Simulation summary

We ran PBEsol+D3(BJ) on As2GeMg2P2Si (#5) (C2 configuration, 50% heteroatomic pairs) (remark: doubtful: it includes the strain energy of another functional's geometry) and found that its energy difference ΔE with respect to the C2 arrangement having 67% dissimilar-atom pairs is 1.182 meV per atom. When RbLiH2Br2Cl2 (C2) (C2 order with 22% unlike pairs) is calculated with PET-MAD-S 1.6 (machine-learned potential), the energy difference ΔE with respect to the C2 arrangement having 67% dissimilar-atom pairs is 6.052 meV per atom.